Simulation summary

HSE06 gives substitutional Ru on the Zr site in baddeleyite (zirconium oxide) (charge -3, spin 1/2, about C1 symmetry, nucleus: O with 2 Zr at 1.92 to 2.00 Å, 2.89 Å from the atom with the most spin) (remark: this charge is never the stable one) a smallest-magnitude principal value of the ¹⁷O hyperfine tensor of -1.27 MHz, a ¹⁷O A-tensor eigenvalue of intermediate magnitude of -1.43 MHz, a ¹⁷O principal hyperfine coupling constant (largest in magnitude) of -3.25 MHz and a core correction A1c to the ¹⁷O Fermi-contact hyperfine coupling of 0.17 MHz. HSE06 gives the Sn-Li pair (Sn_Hf–Li_i) in monoclinic hafnium dioxide (charge 0, spin 1/2, about C1 symmetry, nucleus: O with 2 Hf at 2.03 to 2.13 Å, 1 Sn at 2.14 Å and 1 Li at 2.22 Å, 2.14 Å from the atom with the most spin) (remark: this charge is never the stable one) a smallest-magnitude principal value of the ¹⁷O hyperfine tensor of -58.7 MHz, a ¹⁷O A-tensor eigenvalue of intermediate magnitude of -58.8 MHz, a ¹⁷O principal hyperfine coupling constant (largest in magnitude) of -89.7 MHz and a core correction A1c to the ¹⁷O Fermi-contact hyperfine coupling of 7.65 MHz.